monoclinic Au2HgSiSTe2Se [No. 8] | sX-LDA (remark: doubtful: it includes the strain energy of another functional's geometry) | energy relative to the composition-weighted average of Au2HgSiSSe3 and Au2HgSiSTe3 in their Cm forms: 4.579 meV atom⁻¹